Simulation summary

[r2SCAN meta-GGA] WRhP2 (P6_3/mmc): CIE 1976 lightness = 75, CIE a* = 1, CIE 1976 b* coordinate = -3, C* value in CIELAB color space = 3
[HSE06 hybrid DFT] AgPd3Cl8 (C2/m): calculated bandgap = 1.4 eV